| Compound | Case | Theory | Result |
|---|---|---|---|
| HfI4 + H2O2 → Hf(OOH)I3 + HI (gas-phase protonolysis) | - | ωB97X-D3(BJ) | r_Hf–O (new bond in product 1) 1.99 Å; Mayer bond order (MBO) of the newly formed Hf–O bond in the first product 1.32; Hf Hirshfeld charge (first product) 0.48 e; r_H–I (new bond in product 2) 1.61 Å; Mayer bond order of the new H-I bond in the second product 0.99 |
| Hf(CH3O)2(NH2)2 + NH3 → Hf(CH3O)(NH2)3 + CH3OH (gas-phase protonolysis) | - | ωB97X-D3(BJ) | internuclear separation of the reacting Hf–O bond in the first reactant 1.93 Å; Mayer bond index for the Hf-O bond that reacts in the first reactant 1.02; Hf Hirshfeld charge (first reactant) 0.82 e; H–N bond length (reacting bond, second reactant) 1.01 Å; H–N Mayer bond order in the second reactant (reacting bond) 1.00 |
| the third transition state in the aqueous cleavage of the Hf-O bond of Hf(OH)3-OHf(OH)3 (a cluster model of HfO2) by HF2⁻ with NH4⁺ | 3 further explicit waters, etchant at 1 mol/L, its parts already together, a path on which the metal first binds the new group; at this point: Hf-O breaks | B3LYP-D4/C-PCM | interatomic distance r(Hf-O) for the bond to the departing group 2.952 Å; absolute value of the imaginary frequency 83 cm^-1 |
| gas-phase adduct of Hf(CH3O)4 with N2H4 preceding protonolysis to Hf(NH2NH)(CH3O)3 and CH3OH | singlet | ωB97X-D3(BJ) | Hf–O distance (bond broken in the reaction) 2.00 Å; Hf-O Mayer bond order (bond broken by the reaction) 0.87; H–N distance (bond broken in the reaction) 1.02 Å; H-N Mayer bond order (bond broken by the reaction) 0.98; Hf–N distance (bond formed in the reaction) 2.43 Å; Mayer bond order of the Hf–N bond formed in the reaction 0.34 |
| intermediate of the gas-phase reaction Hf(CH3O)(MeCp)2(CH3) + SiH(NH2)3 → HfH(MeCp)2(CH3) + Si(NH2)3(OCH3) | singlet, with both the old and the new bonds; second reactant: a molecular model of a hydride on nitride; surface modeled: silicon nitride | ωB97X-D3(BJ) | Hf–O distance (bond broken in the reaction) 2.16 Å; Hf-O Mayer bond order (bond broken by the reaction) 0.42; Si–H distance (bond broken in the reaction) 1.56 Å; Si-H Mayer bond order (bond broken by the reaction) 0.65; Hf–H distance (bond formed in the reaction) 2.03 Å; Mayer bond order of the Hf–H bond formed in the reaction 0.33 |
| the first transition state in the aqueous cleavage of the Hf-O bond of Hf(OH)3-OHf(OH)3 (a cluster model of HfO2) by HF2⁻ | 6 further explicit waters, etchant at 1 mol/L, a path on which the metal first binds the new group; at this point: Hf-F forms | B3LYP-D4/C-PCM | interatomic distance r(Hf-O) for the bond to the departing group 2.132 Å; absolute value of the imaginary frequency 114 cm^-1; length of the partially formed Hf-F bond 2.846 Å; attack angle relative to the bond to the leaving group 77 degrees |
| second intermediate in the aqueous cleavage of the Hf-O bond of Hf(OSiH3)2(OH)-OSiH3 (a cluster model of a silicate of Hf) by HF | 3 further explicit waters, etchant at 1 mol/L, a path on which the metal first binds the new group; at this point: with the bond whole and a new group other than water on the metal | B3LYP-D4/C-PCM | interatomic distance r(Hf-O) for the bond to the departing group 2.317 Å; interatomic distance between Hf and F in the new bond 2.021 Å; ∠(new bond, bond to LG) 85 degrees |
| second intermediate in the aqueous cleavage of the Hf-O bond of HfF3-OSi(OH)3 (a cluster model of a silicate of Hf) by HF | 3 further explicit waters, etchant at 1 mol/L, a path on which the metal first binds the new group; at this point: with the bond whole and a new group other than water on the metal | B3LYP-D4/C-PCM | interatomic distance r(Hf-O) for the bond to the departing group 2.281 Å |
| the transition state of the gas-phase reaction Hf(CH3O)3Cp + SiH(OSiH3)3 → HfH(CH3O)2Cp + Si(OCH3)(OSiH3)3 | singlet path, step 1 of 2; second reactant: a molecular model of a hydride; surface modeled: silica | ωB97X-D3(BJ) | Hf–O distance (bond broken in the reaction) 1.99 Å; Hf-O Mayer bond order (bond broken by the reaction) 0.85; Si–H distance (bond broken in the reaction) 1.47 Å; Si-H Mayer bond order (bond broken by the reaction) 0.95; Hf–H distance (bond formed in the reaction) 2.84 Å; Mayer bond order of the Hf–H bond formed in the reaction 0.03 |